Calculated properties

[SevenNet-l3i5 (machine-learned potential)] Ta2Co2AlSb [I-42d]: bulk modulus = 151 GPa
[hybrid DFT (HSE06)] Ba2Sr2S3O [I4/mmm]: bulk modulus = 51 GPa
[MACE-MPA-0 (machine-learned potential)] Pd2AgZn [P4/mmm]: bulk modulus = 120 GPa
[MACE-MPA-0 (machine-learned potential)] Pd3Zn2O8 [C2/m]: bulk modulus = 123 GPa
[r2SCAN+rVV10] WSe3 [Cmcm]: bulk modulus = 39 GPa
[SevenNet-0+D3(BJ) (machine-learned potential)] BaSrTl4O4 [P2/m]: bulk modulus = 34 GPa
[DFT (PBEsol)] Zr3TiAs4 [P3m1]: bulk modulus = 129 GPa
[DFT (PBEsol)] SnGe4C [Cm]: bulk modulus = 79 GPa
[MACE-MPA-0 (machine-learned potential)] Ag2Ti2HfS6 [P-31m]: bulk modulus = 70 GPa
[SevenNet-l3i5 (machine-learned potential)] Ag2Au6Sn [Imm2]: bulk modulus = 103 GPa
[DFT (r2SCAN)] CuSnSb [P3m1]: bulk modulus = 28 GPa
[MACE-MPA-0 (machine-learned potential)] Ta5Cr [C2/m]: bulk modulus = 221 GPa
[SevenNet-0 (machine-learned potential)] BaMg2P2O8 [P-3]: bulk modulus = 65 GPa
[MACE-MPA-0 (machine-learned potential)] Ru2PN3 [Pm]: bulk modulus = 125 GPa
[DFT (r2SCAN)] Rb2CaZn2S4 [C2/m]: bulk modulus = 33 GPa
[DFT (r2SCAN)] YAuGe [Cmc2_1]: bulk modulus = 100 GPa
[DFT (PBEsol)] Ni6Zn2Ge [P-62m]: bulk modulus = 191 GPa
[DFT (PBEsol)] FrCs3H4O4 [P1]: bulk modulus = 24 GPa
[MACE-MPA-0 (machine-learned potential)] BaN3Br [P21/m]: bulk modulus = 39 GPa
[SevenNet-0 (machine-learned potential)] Ga3PAsSb [Cmc2_1]: bulk modulus = 55 GPa
[DFT (PBEsol)] VCo3Se4 [P-43m]: bulk modulus = 61 GPa
[DFT (PBEsol)] Y2AgSe [Cmcm]: bulk modulus = 79 GPa
[DFT (PBEsol)] Mg2Cu3Ga [P6_3/mmc]: bulk modulus = 101 GPa
[DFT (r2SCAN)] Ba3SrSe3Te [Immm]: bulk modulus = 37 GPa